Calculated properties

r²SCAN ΔSCF on r²SCAN+rVV10 geometries run on hydroxylated α-cristobalite SiO2(101) (single silanols, 4.9 OH/nm²), C atom (in a molecule with no bond to the surface; bonded to H, C and 2 Co) of intact adsorbed dicobalt hexacarbonyl tert-butylacetylene, coverage 0.61 × 10¹⁴ cm⁻² (remark: not checked against measurements) finished: core-level C 1s binding-energy shift (relative to C bonded to H, C and 2 Co in gaseous CCTBA) = -0.49 eV, initial-state part of the C 1s shift (relative to C bonded to H, C and 2 Co in gaseous CCTBA) = 0.09 eV, final-state (screening) part of the C 1s shift (relative to C bonded to H, C and 2 Co in gaseous CCTBA) = -0.58 eV
PBEsol ΔSCF on r²SCAN+rVV10 geometries run on bare Si(100), with buckled dimers (p(2×2)), C atom (bonded to 2 H, N and C; one of 4 alike) of intact adsorbed SiH2(NEt2)2, coverage 0.42 per nm² (remark: not checked against measurements; partly dissociated, with a bond stretched by over 18%; at best metastable, as a reacted form is lower) finished: core-level C 1s binding-energy shift (relative to C bonded to 2 H, N and C in gaseous SiH2(NEt2)2) = -0.66 eV
HSE06 ΔSCF on r²SCAN+rVV10 geometries run on monoclinic HfO2(001) hydroxylated to 7.6 bridged OH groups/nm², C atom (in CH3AlCl; bonded to 3 H and Al) of the adsorbed product of the step O-H* + AlMe2Cl → O-AlMeCl* + CH4, coverage 0.95 × 10¹⁴ cm⁻² (remark: not checked against measurements; the product may have lower forms) finished: core-level C 1s binding-energy shift (relative to C bonded to 3 H and Al in gaseous AlMe2Cl) = -1.81 eV
r²SCAN ΔSCF on r²SCAN+rVV10 geometries run on bare m-ZrO2(-111) surface, C atom (in C3H9Si; bonded to 3 H and Si; one of 3 alike) of reacted SiMe3F (split into C3H9Si (on O) and F (on Zr)), coverage 0.75 × 10¹⁴ cm⁻² (remark: not checked against measurements; other products may be lower) finished: core-level C 1s binding-energy shift (relative to C bonded to 3 H and Si in gaseous SiMe3F) = -0.94 eV, initial-state part of the C 1s shift (relative to C bonded to 3 H and Si in gaseous SiMe3F) = 0.40 eV, final-state (screening) part of the C 1s shift (relative to C bonded to 3 H and Si in gaseous SiMe3F) = -1.34 eV
PBEsol ΔSCF on r²SCAN+rVV10 geometries run on clean Mo(110), C atom (in CH3O; bonded to 3 H and O) of reacted Si(nPr)(OMe)3 (split into C5H13O2Si (on Mo) and CH3O (on Mo)), coverage 0.65 × 10¹⁴ cm⁻² (remark: not checked against measurements; other products may be lower) finished: core-level C 1s binding-energy shift (relative to C bonded to 3 H and O in gaseous Si(nPr)(OMe)3, a mean over 3 such atoms, after adding the adsorbate-free surface's work function) = -1.31 eV
PBEsol ΔSCF on r²SCAN+rVV10 geometries run on Ru(0001) surface with a 1/4 ML p(2×2) oxygen adlayer in hcp hollow sites, C atom (in a molecule with no bond to the surface; bonded to 2 H, O and C) of intact adsorbed SiMe3(OEt), coverage 0.99 × 10¹⁴ cm⁻² (remark: not checked against measurements) finished: core-level C 1s binding-energy shift (relative to C bonded to 2 H, O and C in gaseous SiMe3(OEt), after adding the adsorbate-free surface's work function) = -0.52 eV
HSE06 ΔSCF on r²SCAN geometries run on AlN, C(N)–C(N) pair, charge 0, atom: C with 4 Al at 1.94 to 2.13 Å, part of the defect (remark: such values missed their lab check) finished: core-level C 1s binding-energy shift (relative to C on N's site at charge -1) = 2.51 eV
PBEsol ΔSCF on r²SCAN+rVV10 geometries run on fluorinated α-Al2O3(0001), with 15.3 bridging F per nm², C atom (in CH2; bonded to 2 H, and to F and Al of the surface) of reacted CH2 (turned into CH2F (with F from the slab, on Al)), coverage 0.73 per nm² (remark: not checked against measurements; other products may be lower) finished: core-level C 1s binding-energy shift (relative to C bonded to 4 H in gaseous CH4) = 0.97 eV